InVO<sub>4</sub>(010) deposited on Si(111) was studied in r2SCAN+rVV10, where its work of separation (WoS) equals 2.45 J/m2, its shortest nearest-neighbour distance across the interface equals 1.69 Å and its interface dipole potential step ΔV equals 2.34 eV.
Ru(0001)/ZnGa<sub>2</sub>O<sub>4</sub>(001) was studied in r2SCAN+rVV10 with HSE06 band edges, where its n-type Schottky barrier equals 1.07 eV.
Within r2SCAN+rVV10, Ni<sub>3</sub>C(01-12) deposited on Mo<sub>2</sub>C(010) is found to have a work of separation (WoS) of 5.27 J/m2, a shortest nearest-neighbour distance across the interface of 1.94 Å and a Φ(Ni<sub>3</sub>C) − Φ(Mo<sub>2</sub>C) of 0.108 eV.
Mo<sub>3</sub>Sn on a ZrO<sub>2</sub> substrate was studied in DFT (r2SCAN) (remark: a learned potential made the glass; this method failed a lab check: effective work function on HfO₂), where its EWF equals 4.17 eV.
Al(110) deposited on BaB<sub>2</sub>Se<sub>6</sub>(001) was studied in r2SCAN+rVV10, where its shortest nearest-neighbour distance across the interface equals 2.42 Å and its interface dipole potential step ΔV equals -0.424 eV.
a PbS(111)/SrZn<sub>2</sub>P<sub>2</sub>(0001) junction was studied in r2SCAN+rVV10 with HSE06 band edges, where its valence band offset of PbS with respect to SrZn<sub>2</sub>P<sub>2</sub> equals 0.223 eV and its conduction band offset of PbS with respect to SrZn<sub>2</sub>P<sub>2</sub> equals -0.779 eV.
Within r2SCAN+rVV10 with HSE06 band edges, a CaF<sub>2</sub>(110)/Mg<sub>2</sub>Sn(110) junction is found to have a valence band offset of CaF<sub>2</sub> with respect to Mg<sub>2</sub>Sn of -7.85 eV and a conduction band offset of CaF<sub>2</sub> with respect to Mg<sub>2</sub>Sn of 1.60 eV.
Within r2SCAN+rVV10, Pnnm NiSb2(101) on P63/mmc AuSn(10-11) is found to have a work of separation (WoS) of 1.22 J/m2, a shortest nearest-neighbour distance across the interface of 2.61 Å and a Φ(NiSb<sub>2</sub>) − Φ(AuSn) of 0.00859 eV.
LaMg(111) on a KO(111) substrate was studied in r2SCAN+rVV10 with HSE06 band edges (remark: this method failed a lab check: a barrier's change between two metals on one substrate), where its n-type Schottky barrier equals 1.15 eV and its p-type Schottky barrier equals 3.09 eV.
Within r2SCAN+rVV10 with HSE06 band edges, Ba<sub>3</sub>SnO(100) on an ilmenite-type CaSnO<sub>3</sub>(10-14) substrate (remark: this method failed a lab check: a barrier's change between two metals on one substrate) is found to have an n-type Schottky barrier of 0.355 eV and a p-type Schottky barrier of 4.45 eV.
Within DFT (r2SCAN), an ErSi/Ga<sub>2</sub>AsP(001) Schottky junction is found to have a γ<sub>int</sub> of -0.844 J/m2.
Within r2SCAN+rVV10, hexagonal BN(0001) deposited on RbLaSe<sub>2</sub>(10-14), coincidence cell 2 is found to have a work of separation (WoS) of 0.306 J/m2, a shortest nearest-neighbour distance across the interface of 3.43 Å and an interface dipole potential step ΔV of -0.259 eV.
AlB2-type YSi<sub>2</sub>(10-10) deposited on tetragonal ZrO<sub>2</sub>(001) was studied in r2SCAN+rVV10 (remark: this method failed a lab check: work of separation), where its work of separation (WoS) equals 1.05 J/m2.
I41/amd HfSiO4(100) on F-43m InAs(110) was studied in r2SCAN+rVV10 with HSE06 band edges, where its valence band offset of HfSiO<sub>4</sub> with respect to InAs equals -3.92 eV and its conduction band offset of HfSiO<sub>4</sub> with respect to InAs equals 3.08 eV.
Within r2SCAN+rVV10, Ca<sub>4</sub>P<sub>2</sub>O(001) deposited on InP(110) is found to have a work of separation (WoS) of 0.701 J/m2, a shortest nearest-neighbour distance across the interface of 2.68 Å and an interface dipole potential step ΔV of -1.66 eV.
monolayer HfSe2 on TiS2 was studied in r2SCAN+rVV10 with HSE06 band edges (remark: this method failed a lab check: a barrier's change between two contacts, against spectra), where its n-type Schottky barrier equals 1.04 eV and its p-type Schottky barrier equals 0.0951 eV.